Calculated properties

[DFT-HSE06] V2CuAl (P4/mmm): theoretical band gap = 0.00 eV
[DFT-r2SCAN] Y3TaSe7 (Cmcm) (remark: doubtful): mean clamped-ion dielectric constant = 11.19, mean long-wavelength refractive index = 3.345
[mBEEF] ScPd5Sb (P4/mmm): theoretical band gap = 0.00 eV
[DFT-PBEsol] PdAuSn (I4mm): ρ_calc = 13.13 g/cm3, ⟨dNN⟩ = 2.787 Å, a = 3.558 Å, c lattice constant = 8.438 Å, Pd-site bond length averaged over the 10 nearest neighbours = 2.864 Å
[DFT-PBEsol] Ca3SeSiC2 (Cmmm): electron band mass = 0.27 m₀
[rev-vdW-DF2] Au3Zn2 (Immm) (remark: doubtful: it includes the strain energy of another functional's geometry): formation energy per atom = -0.17 eV per atom
[DFT-PBEsol] YSc3P4 (Pm-3m): cell volume per atom = 19.1 Å^3/atom
[DFT-r2SCAN] La4O2Te3S (Cm): cell volume per atom = 27.1 Å^3/atom
[r2SCAN+D3(BJ)] HgMg3S3Se (R3m): hole conductivity effective mass (directional harmonic mean) = 0.475 m₀
[DFT-HSE06] RbKAuP (P21/m) (remark: doubtful: it includes the strain energy of another functional's geometry): formation energy per atom = -0.50 eV per atom
[AM05] Au2CdSnSeTe3 (Cm): DOS near EF (about ±0.2 eV) = 0.122 states/eV per atom
[HSE12] ZrCu2Ni2Ga (Imm2), under biaxial strain of -0.5% in the (001) plane: theoretical band gap = 0.00 eV
[DFT-r2SCAN] InRh2Si (P4/mmm), in the unit cell of MgRh2Si: DOS near EF (about ±0.2 eV) = 0.403 states/eV per atom, Fermi-surface average of vF = 4.776 10⁵ m/s, Drude ħω_p (rms average over x, y and z) = 5.446 eV, free-carrier plasma energy in the ab plane = 5.412 eV, bare c-axis plasma frequency ωp,c = 5.513 eV, bulk resistivity × MFP, directional mean = 12.09 10⁻¹⁶ Ω m²
[optB88-vdW] SrMgLa2 (Fm-3m): DOS near EF (about ±0.2 eV) = 1.045 states/eV per atom, Fermi-surface average of vF = 3.238 10⁵ m/s
[BLYP] MnIr2Ga (P4/mmm): magnetic moment per atom = 1.00 Bohr magnetons per atom
[DFT-PBEsol] wurtzite CdSe (P63mc), sheared by +3.38% between the [1-100] and [0001] axes: elastic strain energy = 1.290 meV per atom, shear stress component = 0.435 GPa
[DFT-HSE06] MgCd2Zn5S8 (P3m1), in the unit cell of MgCd2Zn5Se8: theoretical min. direct gap = 2.341 eV
[PET-OMat-S+D3(BJ) (machine-learned potential)] RbSnSb (R3m): lowest zone-center optical phonon frequency (negative if imaginary) = 62.37 cm^-1
[SevenNet-0 (machine-learned potential)] Ti2MnB2 (Cmmm) (remark: without LO-TO splitting): ω_max(Γ) = 820 cm^-1
[DFT (LDA)] ZrTi2S3H3Br3 (Cm): formation energy per atom = -1.32 eV per atom
[r2SCAN+D3(BJ)] NaLiSc2Te4 (I-4), in the unit cell of NaLiGa2Te4: theoretical band gap = 2.14 eV
[DFT-PBEsol] MnBi2O6 (P-31m) (remark: not the ground state): formation energy per atom = -1.03 eV per atom
[DFT-HSE06] MnCoPtNi (Pmmm), biaxially strained by +1.5% in the (001) plane, cell otherwise fixed: theoretical band gap = 0.00 eV
[DFT-PBEsol] Cd2HgZnTe4 (P-4m2): formation energy per atom = -0.31 eV per atom
[TPSS] Zr3MoCu2 (P4/mmm) (remark: doubtful: it includes the strain energy of another functional's geometry): formation energy per atom = -0.09 eV per atom
[r2SCAN+rVV10] Pd8Ga (I4/mmm): cell volume per atom = 14.6 Å^3/atom
[PET-OMAD-S (machine-learned potential)] Ga3PAsSb (Imm2) (remark: doubtful): Tr(κL)/3 at 300 K = 17.64 W m-1 K-1, average lattice thermal conductivity of the isotopically pure crystal at 300 K = 17.96 W m-1 K-1
[DFT (LDA)] NbIrP (P-62m): cell volume per atom = 14.0 Å^3/atom
[DFT-HSE06] NbIr5Al4 (P4/mmm): DOS near EF (about ±0.2 eV) = 0.167 states/eV per atom
[PBEsol+DMFT] Cu5Ni (P4/mmm): highest long-lived on-site d-electron moment in the paramagnetic (PM) phase = 0.192 Bohr magnetons, largest unscreened (instantaneous) d-shell local moment = 0.976 Bohr magnetons, QP mass enhancement = 1.383
[r2SCAN+D3(BJ)] antimonselite (Sb2Se3), under biaxial strain of -1% in the (100) plane: elastic strain energy = 1.301 meV per atom, average in-plane stress (tensile positive) = -0.757 GPa
[DFT-r2SCAN] Pt2NiSi6 (P-3m1): formation energy per atom = -0.38 eV per atom